Calculated properties

## Ce3Ta2Si3 (space group P63/mcm)
PBE results
calculated VBM–CBM gap: 0.00 eV